Simulation summary

Within DFT-r2SCAN, BaSrLaFeO6 (F-43m) (remark: not the ground state) is found to have a volume of 14.5 Å³ per atom.

tetragonal Ag6CdAl (P4/mmm) was studied in DFT (LDA), where its DOS near EF (about ±0.2 eV) equals 0.297 states/eV per atom.